{"formula": "WN", "sg": "Pm-3m", "case": "Ca_W defect, element-rich limits at μ_i = μ_i(pure element) or where a vacancy formation energy reaches zero, other compounds neglected", "xc": "RPBE on r2SCAN geometries", "remark": "not checked against measurements", "defect formation energy of dissolved Ca, W-rich chemical potentials, bulk Ca reference [eV]": 2.57, "defect formation energy of dissolved Ca, N-rich chemical potentials, bulk Ca reference [eV]": 2.09}
{"formula": "a Si dangling bond (backed by two Si and one O) with added Cl near the interface of Al2O3 on Si(001)", "case": "0.6 Å into the Si from interface 1, the upper (001) face of Si against Al2O3", "xc": "DFT (r2SCAN)", "remark": "one site in one model; the site was built around H, so may be tight; a lower structure may be missing; not checked against measurements", "dissociation energy for release of a free Cl atom, defect charge q = 0 in both initial and final states [eV]": 3.60, "Cl binding energy with respect to the isolated atom, Fermi energy at the valence-band edge of Si (positive if binding is favourable) [eV]": 3.27, "dissociation energy to release a free Cl atom with the Fermi level at midgap of Si (positive if bound) [eV]": 3.60, "binding energy E_b with respect to a free Cl atom (E_F at the Si CBM, E_b > 0 if bound) [eV]": 3.51}
{"formula": "ligand dissociation Co(CH3N(CH3)CH2CHN(CH3)CH3)Cl2* → CoCl2* + CH3N(CH3)CH2CHN(CH3)CH3* on the (0001) facet of Co", "xc": "rev-vdW-DF2", "remark": "this method missed its lab check", "activation barrier relative to the adsorbed reactant [eV]": 0.10}
{"formula": "(101) surface of α-cristobalite SiO2 bearing 2.4 trimethylsiloxy and 2.4 OH groups per square nanometer", "case": "C atom (in a molecule with no bond to the surface; bonded to 3 H and O) of intact adsorbed Hf(MeCp)2Me(OMe), surface coverage 0.61 nm⁻²", "xc": "HSE06 ΔSCF on r2SCAN+rVV10 geometries", "remark": "not checked against measurements; one of several forms of this termination", "core-level C 1s binding-energy shift (relative to C bonded to 3 H and O in gaseous Hf(MeCp)2Me(OMe)) [eV]": -1.34}
{"formula": "extra H atom at an interstitial site near the amorphous Al2O3/amorphous SiO2 interface", "case": "z = 2.6 Å into a-Al2O3 (z = 0 at interface 1), nearest bonded atoms 1 O at q = +1 and 2 Al at q = -1, ε_F = ε_VBM of a-Al2O3, μ set by molecular H2", "xc": "DFT (r2SCAN)", "remark": "one site in one model; includes a wider rearrangement of the stack; the H stays a proton, with its electrons on the stack's own atoms; not checked against measurements", "E_f (q = 0) [eV]": 1.79}
{"formula": "HCOOH* dissociation to CHOH* + O* on CH2CHCHCH2/Ru(0001) with 2.0 CH2CHCHCH2 species/nm²", "case": "cell cross-section 1.02 nm^2", "xc": "harmonic transition-state theory on RPBE//rev-vdW-DF2", "remark": "any barrier to entering the layer is left out", "log₁₀ of the reaction probability per gas-surface collision at 300 °C, without blocking by the layer": -12.9}
{"formula": "bulk AlP (F-43m) in which Sn substitutes for 6.25% of the Al (N_Sn = 1.5×10²¹ cm⁻³)", "case": "periodic neutral impurities, r2SCAN lattice of the undoped host, spin-orbit coupling neglected", "xc": "TASK on r2SCAN geometries", "remark": "the same calculation in HSE06 missed its lab check", "rigid-band electron optical effective mass of the undoped host at equal carrier density [m₀]": 0.439, "unscreened Drude plasma frequency of the pure host with equivalent rigid-band electron doping [eV]": 2.19}
{"formula": "wurtzite ZnO", "case": "(Ag_Zn + Mg_Zn) complex, charge 0, spin 1/2, about C1 symmetry, nucleus: Mg with 4 O at 1.92 to 1.96 Å, part of the defect, 3.37 Å from the atom with the most spin", "xc": "DD-PBE0 on HSE06 geometries", "C_Q(²⁵Mg) [MHz]": -2.81, "net spin within the atom's Voronoi cell [electrons]": -0.002}